Simulation summary

We ran HSE06 on r2SCAN geometries on a Zn atom (neighbours O at 1.90, 1.92, 2.07 and 2.11 Å; nearest metal In at 3.08 Å; 4.74 Å from the defect) at an O vacancy holding two H (charge +1; as two H on metals; the missing O was bonded to 1 In and 3 Zn; nearest metals Zn at 2.0 Å, Zn at 2.1 Å, In at 2.2 Å, Zn at 2.8 Å and Zn at 3.3 Å) in amorphous multicomponent oxide with In, Ga and Zn cations in a mole ratio of 3:1:1 (remark: a learned potential made the glass; the structure isn't a minimum in HSE06; the isotropic part lacks core polarization; this form is never the stable one in HSE06) and found that its isotropic value of the ⁶⁷Zn hyperfine A tensor is -6.3 MHz, its smallest-magnitude principal value of the ⁶⁷Zn hyperfine tensor is -4.6 MHz, its ⁶⁷Zn hyperfine principal value (intermediate in magnitude) is -6.6 MHz and its ⁶⁷Zn HFC tensor principal value of greatest magnitude is -7.6 MHz. We ran LAK on r2SCAN geometries on an O atom (bonded to 4 Zn; 3.34 Å from the defect) at an O vacancy (charge 0; the missing O was bonded to 2 In and 2 Zn; nearest metals Zn at 1.7 Å, In at 1.8 Å, In at 2.5 Å, Zn at 2.6 Å and Zn at 3.5 Å) in amorphous In-Ga-Zn oxide (In:Ga:Zn = 1:1:2) (remark: such values missed their lab check; a learned potential made the glass) and found that its nuclear quadrupole coupling constant C_Q of ¹⁷O is 1.44 MHz. When In-substituted polar orthorhombic ZrO2 with In on 12.5% of cation sites and 3.12% of the O sites vacant to compensate it (stress-free, one quasi-random Zr28In4O62 cell, single domain, axis 1 the long one and 3 along the polarization as counted from fluorite) is calculated with PBEsol (remark: not checked against measurements), the stiffness coefficient C44 is 69 GPa, the stiffness coefficient C55 is 60 GPa and the stiffness coefficient C66 is 94 GPa. We ran HSE06//r2SCAN+rVV10 on the reaction Cl(g) → Cl(surface) on Cl adsorbed on clean InP(110), coverage 4.1 nm⁻² (1.47 nm² cell) (remark: r2SCAN+rVV10 missed its lab check on metals; a rebuilt layer, which a real surface needn't reach) and found that its mean energy of reaction for building up this coverage from zero is -3.09 eV.